DFT results

crystal; space group; case; method; result
Hf3ZrGe4Sb4; I4mm, tetragonal; -; PET-OMat-S (machine-learned potential); lowest q = 0 optical phonon frequency ν_opt (minus sign if imaginary) 74.97 cm⁻¹
Ba2Sr2P2O; I4/mmm; +1% biaxial strain in the (001) plane; r²SCAN; lowest q = 0 optical phonon frequency ν_opt (minus sign if imaginary) 50.01 cm⁻¹
Cs2NaGaBr6; Fm-3m, cubic; -; r²SCAN; "lowest q = 0 optical phonon frequency ν_opt (minus sign if imaginary) 25.93 cm⁻¹; mean high-frequency relative permittivity 3.228; polarization-averaged long-wavelength refractive index 1.797; birefringence Δn (ne − no) 0.000"
Sc2Ge2S7; C2/m; -; MACE-MPA-0 (machine-learned potential); lowest q = 0 optical phonon frequency ν_opt (minus sign if imaginary) -181.7 cm⁻¹
AlInSbBi; Pmm2, orthorhombic; ε_biax = -2.4% in the (010) plane; r²SCAN; lowest q = 0 optical phonon frequency ν_opt (minus sign if imaginary) 35.72 cm⁻¹
Rb2YScS4; P-3m1, trigonal; -; r²SCAN; "lowest q = 0 optical phonon frequency ν_opt (minus sign if imaginary) 52.79 cm⁻¹; mean high-frequency relative permittivity 4.768; polarization-averaged long-wavelength refractive index 2.184; birefringence Δn (ne − no) -0.255"
K2RbBiF6; R3, rhombohedral; ε_biax = +1% in the (11-20) plane; GGA-PBEsol; "lowest q = 0 optical phonon frequency ν_opt (minus sign if imaginary) 76.78 cm⁻¹; mean high-frequency relative permittivity 2.183; polarization-averaged long-wavelength refractive index 1.478"
NiZnSn2O6; R3, rhombohedral; -; GGA-PBEsol; lowest q = 0 optical phonon frequency ν_opt (minus sign if imaginary) 122.4 cm⁻¹
SrRuTeO6; P312, trigonal; at p = 20 GPa; MACE-MPA-0 (machine-learned potential); lowest q = 0 optical phonon frequency ν_opt (minus sign if imaginary) 65.61 cm⁻¹
SrZrPt2; P4/mmm, tetragonal; -; GGA-PBEsol; "lowest q = 0 optical phonon frequency ν_opt (minus sign if imaginary) 73.56 cm⁻¹; ab-plane electron-phonon resistivity at 300 K 14.69 μΩ-cm; phonon-limited resistivity along the c axis at 300 K 24.93 μΩ-cm; electron-phonon coupling strength λ 0.293; electronic mean free path ℓ at 300 K 8.852 nm"
IrNiSi2; Pmm2, orthorhombic; -; HSE; lowest q = 0 optical phonon frequency ν_opt (minus sign if imaginary) 131.6 cm⁻¹
AlGaTe3; Cc, monoclinic; ε_biax = -1% in the (100) plane; r²SCAN; lowest q = 0 optical phonon frequency ν_opt (minus sign if imaginary) 37.82 cm⁻¹